At the PBEsol level, a perovskite cell of 8 SrTiO₃ units with 4 of its strontium atoms replaced by calcium (one SQS, (111)-oriented film, in-plane lattice fixed to that of SrRuO₃, space group P1, pseudocubic a ≤ b ≤ c) (remark: not checked against measurements; the perovskite cell's tilts and polarity may come from its cation order) shows a maximum angular distortion of the unit cell from 90° of 1.0 deg.